{"formula": "Na2CaNiF6", "sg": "P21/c", "xc": "r2SCAN+U", "Ni magnetic moment [μB]": 1.75}
{"formula": "Cu1 In4 Sr1", "sg": "Cmcm", "xc": "DFT (r2SCAN)", "average Bader charge of Sr [e]": 1.33, "average Bader charge of Cu [e]": -0.52, "average Bader charge of In [e]": -0.20}